Simulation summary

| formula | system | method | remark | result |
|---|---|---|---|---|
| ferroelectric NbLiO3 | Ta_i | DD-RSH-CAM | a lower state may be missing; an unsure finite-size correction; the guest may have taken a host atom's site; this method missed its lab check on levels | emission width at 300 K (hole capture at charge +4) 0.70 eV |
| amorphous InGaZnO4 with a low mass density of 4.75 g cm⁻³ | O atom (bonded to 1 In and 2 Zn at 1.86 to 2.03 Å), pristine structure from quench run 4 | HSE06 on r²SCAN geometries | such values missed their lab check; a learned potential made the glass | quadrupole coupling C_Q of ¹⁷O 5.46 MHz |
| SiH2I2* → SiHI2* + H* on Si-terminated HfSi(210) (b < c < a) | - | harmonic transition-state theory on optB88-vdW//rev-vdW-DF2 | the same calculation in rev-vdW-DF2 missed its lab check on barriers; it probably has a faster way to split | log10 of the forward rate constant in s⁻¹ (200 °C) 11.3; log10 of the forward rate constant in s⁻¹ (300 °C) 11.6; log10 of the forward rate constant in s⁻¹ (400 °C) 11.9; log10 of the reaction probability per collision from the gas (300 °C) 0.0 |
| protolysis transition state (MoF6 + (CH3)2NNH2 → Mo(CH3N(CH3)NH)F5 + HF, gas phase) | on the singlet surface | ωB97X-D3(BJ) | - | H-F distance (forming bond) 1.21 Å; H-F Mayer bond order (forming bond) 0.42 |